Computed values

## the reaction cyclo[CH2CH2CH2CHCHCH]* → chd* + H* on Si-terminated hexagonal MoSi2(10-11), chd: 1,3-cyclohexadiene
optB88-vdW//rev-vdW-DF2 results
remark: not checked against measurements
reaction energy E_rxn, non-interacting separate adsorbates: -0.13 eV

## reaction Cu(hfac)2* → Cu(CF3C(O)CC(CF3)O)(hfac)* + H* on Al/Cu-terminated θ-CuAl2(101), hfac: hexafluoroacetylacetonate
RPBE//rev-vdW-DF2 results
remark: this method puts whole depositions too far uphill; a bond is so stretched that an adsorbate may be little more than its pieces; the surface itself rearranges
reaction energy E_rxn, non-interacting separate adsorbates: 0.51 eV